First-principles data

Q: What does r²SCAN+rVV10 give for K2TlGaTe4 (I-42m)?
A: The incompressibility is 22 GPa.

Task: estimate the r²SCAN+rVV10 result for As1 Au1 Sr2 (Fm-3m, no. 225).
Answer: incompressibility 49 GPa